DFT results

Compound, Symmetry, Theory, Remark, Hole mass (harmonic mean over directions) [m_e]
MgZnHg2O4, P-1, HLE17, -, 1.500
monoclinic LiScCl4, P2/m, DFT-r2SCAN, doubtful, 2.152
orthorhombic B3As2N, Cmc21, mTASK, -, 0.395
tetragonal Cs2SbOF5, I4mm, DFT (LDA), doubtful, 3.151
hexagonal Hf2N2S, P63/mmc, TASK, -, 0.459
rhombohedral NaPSe2, R3m, WC, doubtful: the gap is so narrow that the bands may be inverted, 0.584
rhombohedral Pb7STe6, R-3m, DFT-r2SCAN, -, 0.141
CaSn2Se3, P-3m1, TASK, -, 0.173